DFT-r2SCAN gives TiV2Pd8 [C2/m] a Fermi-level DOS projected onto Ti 3d orbitals (per eV per Ti atom) of 0.91, a Fermi-level DOS projected onto V 3d orbitals (per eV per V atom) of 1.68 and a Fermi-level DOS projected onto Pd 4d orbitals (per eV per Pd atom) of 0.34. r²SCAN+rVV10 predicts that CdKSbSe$_{3}$ [P2$_{1}$/m] has a shortest Sb–Se distance of 2.59 Å, a shortest Cd–Se distance of 2.65 Å and a shortest K–Se distance of 3.32 Å. DFT-HSE06 gives Fe2OF3 [Cm] a maximum absolute local magnetic moment on Fe (atomic-sphere integration) of 3.92 Bohr magnetons and a maximum absolute local magnetic moment on O (atomic-sphere integration) of 0.17 Bohr magnetons. DFT-r2SCAN predicts that CuHf$_{3}$ [P4/mmm] has a mean atoms-in-molecules (AIM) basin volume for Hf of 19.7 Å^3 and a mean atoms-in-molecules (AIM) basin volume for Cu of 18.8 Å^3. DFT-r2SCAN gives Sn$_{2}$LaSr [P4/mmm] a number of 5p electrons per tin atom in filled states of 3.1 and a barycentre of the filled part of the Sn 5p band referenced to the Fermi energy of -1.87 eV. r²SCAN+rVV10 predicts that Ir$_{2}$La$_{4}$Se [R$\bar{3}$m] has a wavelength of the dip in reflectivity of 540 nm and a reflectance at the dip of 27 %. DFT-r2SCAN predicts that CaLu2 [Fd-3m] has a closest Lu–Lu contact distance of 3.32 Å and a shortest Ca–Lu distance of 3.90 Å. DFT-r2SCAN gives CdNi$_{4}$Li [F$\bar{4}$3m] a free-carrier plasma energy without interband screening of 4.29 eV, a lowest plasmon energy ħω_pl of 7.81 eV, a −ε′/ε″ (633 nm) of 0.53, a solar absorptivity of the opaque material of 33 %, a visible light transmittance of a 10 nm film of 27 % and an interband ε$_{2}$ averaged over 800–2500 nm of 53.